Calculated properties

[transition-state theory on rev-vdW-DF2//r2SCAN+rVV10] bare TiN(100) surface, reaction [C6H6N]* + WCl5 → Cl* + [C6H6N]WCl4 at a full inhibitor layer of aniline (bound by aniline → C6H6N* + ½ H2; 4.5 per nm²), 1.78 nm² surface unit cell, gas-phase pressure of 10 Pa (remark: not checked against measurements; an inhibitor lifts off the surface, over an unknown barrier; from a constrained structure, not a true saddle; in the adsorbed product the ligand only bridges to the surface; its electronic state is in doubt; the adsorbed precursor is ionized, so this holds only at about one per cell; the separated products may be too high; with estimated vibrations): log10(net TOF / s⁻¹) at 250 °C, without competing reactions = 4.1, log10(net TOF / s⁻¹) at 400 °C, without competing reactions = 4.0, log10(net TOF / s⁻¹) at 550 °C, without competing reactions = 3.9
[transition-state theory on rev-vdW-DF2//r2SCAN+rVV10] clean tungsten (110) surface, reaction [C4H7O]* + Hf(OtBu)4 → OtBu* + [C4H7O]Hf(OtBu)3* (Hf(OtBu)4 = tetrakis(tert-butoxo)hafnium) at a full inhibitor layer of butanal (bound by butanal → C4H7O* + ½ H2; 4.0 per nm²), 1.48 nm² surface unit cell, gas-phase pressure of 10 Pa (remark: not checked against measurements; from a constrained structure, not a true saddle; the final products' energy is unknown; with estimated vibrations): log10(net TOF / s⁻¹) at 150 °C, without competing reactions = -58.3, log10(net TOF / s⁻¹) at 250 °C, without competing reactions = -48.6, log10(net TOF / s⁻¹) at 350 °C, without competing reactions = -41.9
[transition-state theory on HSE06-D3(BJ)//r2SCAN+rVV10] amorphous Si3N4 with 4.3 NH2 and 4.3 NH per nm², reaction N-H* + Ru(C6H6)(chd) → N-Ru(C6H6)(chd·H)* (Ru(C6H6)(chd) = (benzene)(1,3-cyclohexadiene)ruthenium) at a full inhibitor layer of acetic acid (bound by AcOH + NH2* → C2H3O2* + NH3; 4.3 per nm²), less one molecule per cell,, 1.16 nm² cell, gas at 10 Pa (remark: not checked against measurements; a spectator ligand has slipped on or left its metal; its edge-sharing tetrahedra may be unusually reactive; one patch of a glass that a learned potential made; the product can fall back, so it assumes a further step that takes 1 s; the slab has a lower form; with estimated vibrations): log10(net TOF / s⁻¹) at 150 °C, without competing reactions = -21.4, log10(net TOF / s⁻¹) at 250 °C, without competing reactions = -20.2, log10(net TOF / s⁻¹) at 350 °C, without competing reactions = -19.4
[transition-state theory on HSE06-D3(BJ)//r2SCAN+rVV10] methylated amorphous SiO2 (a model of SiOCH), with 2.8 Si-CH3 and 1.4 OH per nm², reaction O-H* + MoO2Cl2 → O-MoO2Cl* + HCl at a full inhibitor layer of trimethoxy(propyl)silane (bound by Si(nPr)(OMe)3 + H* → SiC5H13O2* + CH4O; 0.7 per nm²), 1.45 nm² cell, gas at 10 Pa (remark: not checked against measurements; one patch of a glass that a learned potential made; the slab may have a lower form; with estimated vibrations): log10(net TOF / s⁻¹) at 250 °C, without competing reactions = -5.9, log10(net TOF / s⁻¹) at 400 °C, without competing reactions = -4.7, log10(net TOF / s⁻¹) at 550 °C, without competing reactions = -3.8
[transition-state theory on rev-vdW-DF2//r2SCAN+rVV10] amorphous HfO2 with 6.7 OH per 100 Å² of surface, reaction O-H* + MoF6 → O-MoF5* + HF (with that O pulled off the surface), 1.19 nm² surface unit cell, gas-phase pressure of 10 Pa (remark: this method missed its lab check on sticking probabilities; a higher saddle may lie on the way; a lower path may exist; includes a rearrangement of the surface; one patch of a glass that a learned potential made; other bonds change too; with estimated vibrations): log10(net TOF / s⁻¹) at 150 °C, without competing reactions = 2.6, log10(net TOF / s⁻¹) at 250 °C, without competing reactions = 4.0, log10(net TOF / s⁻¹) at 350 °C, without competing reactions = 4.2, log10(net TOF / s⁻¹) at 450 °C, without competing reactions = 4.1
[transition-state theory on rev-vdW-DF2//r2SCAN+rVV10] amorphous Al2O3 with 7.2 OH per nm², reaction [C2H5O]* + Mo(CO)6 → [C2H5O]Mo(CO)5* + CO at a full inhibitor layer of ethanol (bound by EtOH + OH* → C2H5O* + H2O; 5.4 per nm²), 1.11 nm² cell, gas at 10 Pa (remark: not checked against measurements; one patch of a glass that a learned potential made; the slab has a lower form; with estimated vibrations): log10(net TOF / s⁻¹) at 150 °C, without competing reactions = -18.3, log10(net TOF / s⁻¹) at 250 °C, without competing reactions = -14.9, log10(net TOF / s⁻¹) at 350 °C, without competing reactions = -12.5
[transition-state theory on rev-vdW-DF2//r2SCAN+rVV10] clean ruthenium (0001) surface, reaction Ru(cymene)(chd) → Ru(cymene)* + chd* (Ru(cymene)(chd) = (1,3-cyclohexadiene)(p-cymene)ruthenium), 1.01 nm² surface unit cell, gas-phase pressure of 10 Pa (remark: this method missed its lab check on sticking probabilities; a higher saddle may lie on the way; crowded by its periodic images; the adsorbed molecule has a nearly broken bond): log10(net TOF / s⁻¹) at 150 °C, without competing reactions = 4.2, log10(net TOF / s⁻¹) at 250 °C, without competing reactions = 4.1, log10(net TOF / s⁻¹) at 350 °C, without competing reactions = 4.1, log10(net TOF / s⁻¹) at 450 °C, without competing reactions = 4.0
[transition-state theory on HSE06-D3(BJ)//r2SCAN+rVV10] Si0.5Ge0.5(100)-(2×1), with one H on each dimer atom, reaction Ge-H* + aniline → Ge-NHPh* + H2, 1.22 nm² cell, gas at 10 Pa (remark: r2SCAN+rVV10 missed its lab check on sticking probabilities; from a constrained structure, not a true saddle; one random arrangement of the alloy; with estimated vibrations): log10(net TOF / s⁻¹) at 150 °C, without competing reactions = -19.7, log10(net TOF / s⁻¹) at 250 °C, without competing reactions = -16.1, log10(net TOF / s⁻¹) at 350 °C, without competing reactions = -13.6, log10(net TOF / s⁻¹) at 450 °C, without competing reactions = -11.8
[transition-state theory on rev-vdW-DF2//r2SCAN+rVV10] clean copper (111) surface, reaction Ti(NMe2)4 → Ti(NMe2)3* + NMe2* (Ti(NMe2)4 = tetrakis(dimethylamido)titanium), 0.88 nm² surface unit cell, gas-phase pressure of 10 Pa (remark: this method missed its lab check on sticking probabilities; crowded by its periodic images; the product can fall back, so it assumes a further step that takes 1 s): log10(net TOF / s⁻¹) at 150 °C, without competing reactions = -7.8, log10(net TOF / s⁻¹) at 250 °C, without competing reactions = -9.6, log10(net TOF / s⁻¹) at 350 °C, without competing reactions = -10.7, log10(net TOF / s⁻¹) at 450 °C, without competing reactions = -11.6
[transition-state theory on r2SCAN+rVV10] clean molybdenum (110) surface, reaction [C8H17S]* + Mo(CO)6 → [C8H17S]Mo(CO)5* + CO at a full inhibitor layer of 1-octanethiol (bound by OctSH → C8H17S* + ½ H2; 5.9 per nm²), 1.54 nm² surface unit cell, gas-phase pressure of 10 Pa (remark: not checked against measurements; a higher saddle may lie on the way; from a constrained structure, not a true saddle; other bonds change too; the top may be a constrained point on the way into the layer; with estimated vibrations): log10(net TOF / s⁻¹) at 150 °C, without competing reactions = -36.7, log10(net TOF / s⁻¹) at 250 °C, without competing reactions = -30.4, log10(net TOF / s⁻¹) at 350 °C, without competing reactions = -26.1
[transition-state theory on r2SCAN+rVV10] hydroxylated m-ZrO2(-111) with 4.5 bridging OH/nm², reaction O-H* + Hf(NMe2)4 → O-Hf(NMe2)3* + HNMe2 (Hf(NMe2)4 = tetrakis(dimethylamido)hafnium) at a full inhibitor layer of butanethiol (bound by BuSH + OH* → C4H9S* + H2O; 3.0 per nm²), 1.33 nm² surface unit cell, gas-phase pressure of 10 Pa (remark: not checked against measurements; with estimated vibrations): log10(net TOF / s⁻¹) at 150 °C, without competing reactions = -11.8, log10(net TOF / s⁻¹) at 250 °C, without competing reactions = -11.2, log10(net TOF / s⁻¹) at 350 °C, without competing reactions = -10.7